{"formula": "intermetallic HfOs2", "sg": "No. 194", "case": "(10-10) facet, film thickness 13.5 Å", "xc": "DFT (PBE)", "density of states within about 0.2 eV of the Fermi level [states/eV per atom]": 1.138}
{"formula": "wurtzite BeSe", "case": "(11-20) facet, film thickness 7.3 Å", "xc": "rSCAN", "ionization potential [eV]": 6.6}